First-principles data

| formula | system | theory | remark | result |
|---|---|---|---|---|
| low-density non-crystalline InGaZnO4 (mass density 4.75 g/cm³) | O atom (bonded to 3 Ga; 3.65 Å from the defect) at interstitial H (charge +1; as a hydroxyl; nearest metals Zn at 2.6 Å, In at 2.6 Å, In at 2.7 Å, Ga at 3.3 Å and Ga at 3.6 Å) | LAK on r2SCAN geometries | such values missed their lab check; a learned potential made the glass; includes a lasting rearrangement of the glass | quadrupole coupling C_Q of ¹⁷O 4.74 MHz |
| α-quartz SiO2 | boron-vacancy pair (B(Si)–V(O)), M_tot = 1 μ_B at q = 0, M_tot = 0 μ_B at q = -1 | DD-r2SCAN | the pair isn't bound at some charges | mass-weighted displacement ΔQ between the charge states (0/-1) 7.75 amu^½ Å; largest displacement of an atom between the charge states (0/-1) 0.94 Å |